First-principles data

1. α-quartz SiO2(10-10) with 7.6 vicinal silanols per nm², band of the bend of OH bonded to Hf and Si (mixed with the Si-O stretch of O bonded to Hf and Si; the higher in wavenumber of 2 such; one mode per cell) at the reacting site after the step O-H* + HfCl4 → O-HfCl3* + HCl, 1.3 nm² cell: rev-vdW-DF2 (remark: not checked against measurements; the product may have lower forms) infrared intensity per cell for polarization perpendicular to the surface 200 km/mol
2. hydroxyl-terminated monoclinic HfO2(-111) with 2.3 terminal and 2.3 bridged OH per nm², band of the antisymmetric C-H stretch of CH3 bonded to C (2 modes per cell) at the reacting site after the step O-H* + Si(nPr)Cl3 → O-Si(nPr)Cl2* + HCl, 1.3 nm² cell: GGA-PBEsol (remark: not checked against measurements; the product may have lower forms) infrared intensity per cell for polarization perpendicular to the surface 1.3 km/mol
3. otherwise H-covered Si(110), band of the twist of SiH2 bonded to Ge and Si (mixed with the rock of SiH3 bonded to Si; one mode per cell) at the reacting site after the step Si2H6(g) → Si2H5* + H* (at two bonded surface atoms (bare Si and bare Ge)), 1.3 nm² cell: rev-vdW-DF2 (remark: not checked against measurements; the product may have lower forms) infrared intensity per cell for polarization perpendicular to the surface 0.8 km/mol
4. H-terminated Ge(100)-(2×1) (one H per dimer atom), band of the C-H stretch of CH2 bonded to C and N (mixed with the symmetric C-H stretch of CH3 bonded to N; antisymmetric C-H stretch of CH2 bonded to C and N; the lower in wavenumber of 2 such; one mode per cell) at the reacting site after the step Ge-H* + Hf(NEtMe)4 → Ge-Hf(NEtMe)3* + HNEtMe, 1.3 nm² cell: r²SCAN+rVV10 (remark: not checked against measurements; the product may have lower forms) infrared intensity per cell for polarization perpendicular to the surface 0.0 km/mol
5. amorphous InGaZnO4 with a surface OH density of 6.9 nm⁻², band of the antisymmetric Si-Cl stretch of Cl bonded to Si (3 modes per cell) at the reacting site after the step O-H* + Si2Cl6 → O-Si(SiCl3)Cl2* + HCl (SiCl3 = trichlorosilyl), 1.2 nm² cell: GGA-PBEsol (remark: not checked against measurements; one small patch, and a learned potential made the glass; the product may have lower forms; rough, from few k-points) in-plane infrared intensity Ix + Iy per cell 160 km/mol
6. β-Si3N4(0001) with NH2 and NH coverages of 6.0 and 6.0 nm⁻², band of the free N-H stretch of hydrogen-bonded NH2 bonded to Si (the lower in wavenumber of 2 such; one mode per cell) at the reacting site before the step N-H* + N-Hf(NH2)3* → (N)2Hf(NH2)2* + NH3 (earlier: HfCl4 binds at N-H and loses Cl as HCl, then NH3 replaces the grafted group's Cl with NH2, releasing HCl (three times)), 1.5 nm² cell: r²SCAN+rVV10 (remark: not checked against measurements) infrared intensity per cell for polarization perpendicular to the surface 0.2 km/mol